First-principles data

rev-vdW-DF2//r2SCAN+rVV10 predicts that the reaction HfCp(NMe2)3 → C11H22HfN3* + H* (by C-H scission; HfCp(NMe2)3 = (cyclopentadienyl)tris(dimethylamido)hafnium) at a full inhibitor layer of hexafluoroacetylacetone (enol) (bound by Hhfac → C5HO2F6* + ½ H2; 2.5 per nm²) on clean (0001) facet of Ru (simulation cell cross-section 1.57 nm²) (remark: not checked against measurements; a product has no bond to the surface, and might desorb; the inhibitors move aside, over an unknown barrier) has a reaction energy (from the separated reactants to the adsorbed products) of -1.06 eV.
r2SCAN+rVV10//rev-vdW-DF2 predicts that the reaction Al(CH3CH(CH2)CH3)(N(CH3)2)* → Al(CH3CH(CH2)CH3)* + N(CH3)2* on Al/Sc-terminated Al3Sc(111) (remark: this method puts whole depositions too far uphill) has a reaction energy (each species adsorbed separately) of 0.32 eV.
optB88-vdW//rev-vdW-DF2 gives the reaction CH2CHCH* → C2H2* + CH2* on Si-terminated NiSi2(111) (remark: not checked against measurements) a reaction energy (each species adsorbed separately) of 0.99 eV.
r2SCAN+rVV10//rev-vdW-DF2 gives the loss of one F atom from adsorbed Mo(PF)F to the Mo(110) surface, leaving Mo(PF)* and F* (remark: this method puts whole depositions too far uphill) a reaction energy (each species adsorbed separately) of 0.29 eV.
RPBE//r2SCAN+rVV10 predicts that the reaction C2H5* → H* + C2H4(g) (β-hydride elimination; the group's β H atom goes to the Si atom that bore the alkyl) at two neighbouring top atoms (Si-C2H5 and Si-H) on otherwise H-terminated 4H-SiC(0001) (periodic surface cell, 0.98 nm²) (remark: not checked against measurements) has a reaction energy (to the separated products) of 0.73 eV, a reaction energy (to the adsorbed products, before desorption) of 0.80 eV and a desorption energy of the gaseous product of -0.07 eV.
HSE06-D3(BJ)//r2SCAN+rVV10 gives the reaction O-H* + MoCl5 → O-MoCl4* + HCl at a full inhibitor layer of bis(dimethylamino)dimethylsilane (bound by SiMe2(NMe2)2 + H* → SiC4H12N* + C2H7N; 1.4 per nm²) on Cu2O(100) with 5.6 bridging OH per nm² (a model of copper's native oxide) (1.43 nm² cell) (remark: not checked against measurements; its electronic state is in doubt) a reaction energy (from the separated reactants to the adsorbed products) of -2.05 eV and a reaction energy (from the separated reactants to the separated products) of -1.54 eV.
r2SCAN+rVV10//rev-vdW-DF2 gives CH* + O* → OH* + C* on the Rh(211) surface (remark: not checked against measurements; the slab's lower magnetic state isn't used) a reaction energy (each species adsorbed separately) of -0.38 eV.
r2SCAN+rVV10//rev-vdW-DF2 gives the reaction CH2CO* → CH2* + CO* on W(110) (remark: not checked against measurements) a reaction energy (each species adsorbed separately) of -0.28 eV.
RPBE//r2SCAN+rVV10 gives the reaction O-Zr(C5H5)(NMe2)2* + H → O-Zr(C5H5)(NMe2)* + HNMe2 (ligand's removal by a hydrogen atom; following O-H* + ZrCp(NMe2)3 → O-Zr(C5H5)(NMe2)2* + HNMe2; the grafted Zr is bonded to one O of the surface) on α-cristobalite SiO2(101) with 4.9 single silanols per nm² (1.63 nm² cell) (remark: not checked against measurements) a reaction energy (from the separated reactants to the separated products, at the best site found) of -1.09 eV.
r2SCAN+rVV10 gives the reaction Si-O + H2 → Si-H + H-O of one molecule with one Si-O bond in amorphous HfSiO4 (at one 1.62 Å bond picked as typical, with the attacked Si bonded to 4 O, and the leaving O to 2 Si at an angle of 133° to the bond) (remark: this method missed its lab check on reaction energies; a learned potential made the glass; other bonds change too; the search is unsure in glasses with a metal) a reaction energy (from the free gas and the empty glass, negative if favourable) of 1.29 eV.
optB88-vdW//rev-vdW-DF2 gives the reaction Al(EtCp)Cl2* → Al(EtCp)Cl* + Cl* on Al-terminated RuAl(100) (remark: this method puts whole depositions too far uphill) a reaction energy (each species adsorbed separately) of 0.36 eV.
HSE06-D3(BJ)//r2SCAN+rVV10 predicts that the etch step F2(g) → F (on a further Si) + F (on the site's neighbour Si), with the surface's As-Si and Si-Si parted (the first reaction of F2 near the Si-Si back bond of (*Si)2(*SiF)SiF; doped with As; As in place of a subsurface Si, two bonds from the site) on dimerized Si(100)-(2×1) with one terminal Si-F bond per dimer atom (supercell cross-section 1.18 nm²) (remark: not checked against measurements; a state is metallic, and so sensitive to the k-mesh; for very heavy doping, and the dopant's effect is uncertain by about 0.1 eV; its electronic state is in doubt) has a reaction energy (from the separated reactants to the product) of -7.21 eV.